DFT results

Experimentally, As2SiZn (I-42d) has a band gap of 1.7 eV (chalcopyrite, 298 K). At the DFT-LDA level, chalcopyrite As2SiZn [#122] shows a calculated band gap of 1.15 eV.

At the SG4 level, the (001) surface of BaHfS3 [Pnma] (10.4 Å film) (remark: doubtful: the cells may differ in a second way, such as a distortion that only some of them made, so their differences needn't come from the stated change) shows a calculated band gap of 1.13 eV.

According to HSE, barium zinc phosphide (Ba3Zn2P4) [#12] has a calculated band gap of 0.16 eV.

At the HSE level, the Fe-Co-Ni-Pd compound Fe2Co3NiPd2 [#2] shows a calculated band gap of 0.00 eV.

According to r²SCAN, the Mg-Ni-Au compound Mg4NiAu2 [#166] has a calculated band gap of 0.00 eV.

According to HSE, ordered CoSeBr0.75Cl0.25 [#1] has a calculated band gap of 1.93 eV.

According to HSE06+D3(BJ), a sheet of hafnium tantalum titanium selenide (HfTaTi2Se8) [#8] (1 layer) has a calculated band gap of 0.00 eV.

According to HSEsol, the (110) surface of VW8 [I4/mmm] (19.9 Å film) has a calculated band gap of 0.00 eV.

At the HSE level, the (100) surface of Nb2TiVO8 [Imm2] (10.0 Å film) (remark: doubtful: a label or description may not fit the structure that was computed) shows a calculated band gap of 1.04 eV.

According to HSE, the (001) facet of barium palladium boride (BaPd4B) [#62] (11.9 Å film) has a calculated band gap of 0.00 eV.

At the r²SCAN+rVV10 level, the (110) facet of Ti-Ni-Zn compound Ti4NiZn [#123] (4.2 Å film) shows a calculated band gap of 0.00 eV.

According to HSE, the Os-Ga compound Os4Ga [#87] has a calculated band gap of 0.00 eV.

At the MGGAC level, the Mo-Mn-Cr-Fe compound Mo2MnCr2Fe [#12] shows a calculated band gap of 0.00 eV.

At the GGA-PBEsol level, the Pt-Ag compound Pt5Ag [#65] shows a calculated band gap of 0.00 eV.

At the HSE06+D3(BJ) level, InGa2Te3 [Cm] shows a calculated band gap of 1.46 eV.

At the r²SCAN level, the (11-20) facet of hafnium zirconium niobium nitride (Hf2ZrNbN4) [#166] (6.3 Å film) shows a calculated band gap of 0.00 eV.

Experimentally, CsK2Sb (Fm-3m) has a band gap of 1.0 eV (cubic, AlCu2Mn type, p-type). At the SCAN+rVV10 level, cubic CsK2Sb shows a calculated band gap of 1.42 eV.

According to GGA-PBEsol, In2GaAs2Sb [P-3m1] has a calculated band gap of 0.00 eV.

At the HSE level, the (110) facet of Zr-Fe-Co compound Zr5Fe4Co [#123] (4.4 Å film) shows a calculated band gap of 0.00 eV.

According to GGA-PBEsol, the (010) facet of Ta-Nb compound Ta10Nb3 [#2] (16.2 Å film) has a calculated band gap of 0.00 eV.

At the r²SCAN+SOC level, the (10-10) facet of D019 SnTi3 (5.1 Å film) shows a calculated band gap of 0.00 eV.

At the HSE level, the (100) facet of gadolinium scandium silicide (GdScSi) [#139] (4.2 Å film) shows a calculated band gap of 0.00 eV.

At the HSE level, the (110) facet of Ir-Zn-Al compound Ir2ZnAl [#225] (6.3 Å film) shows a calculated band gap of 0.00 eV.

In experiments on bulk ScPd (CsCl type, Pm-3m), the band gap is 0 eV (a metal, no gap). According to HSEsol, the (110) surface of ScPd [Cmcm] (9.4 Å film) has a calculated band gap of 0.00 eV.

At the r²SCAN level, the (001) facet of francium rubidium tantalum telluride (FrRb2TaTe4) [#121] (9.2 Å film) shows a calculated band gap of 1.74 eV.

According to r²SCAN, Sc3Rh2In3 [P-62m] has a calculated band gap of 0.00 eV.

At the HSE level, the (11-20) facet of Cd3S2Te [#156] (10.7 Å film) shows a calculated band gap of 1.94 eV.

At the HISS level, the (110) facet of cesium calcium bromide (CsCaBr3) [#63] (12.4 Å film) shows a calculated band gap of 5.76 eV.

According to HSE, a (001) film of Ni-Al compound Ni2Al5 (about 10 Å thick, with Ga for the outermost Al) has a calculated band gap of 0.00 eV.

According to HSE, a (10-11) film of Mg-Ag-Ga compound MgAg3Ga3 (about 13 Å thick (on the ordered crystal's own axes), with Li for the outermost Ag) has a calculated band gap of 0.00 eV.

At the HISS level, the (100) facet of Sr-Mg-In compound SrMgIn3 [#119] (7.0 Å film) shows a calculated band gap of 0.00 eV.

According to HSE, the (110) facet of Sc-Au-Cu compound Sc5AuCu4 [#123] (9.2 Å film) has a calculated band gap of 0.00 eV.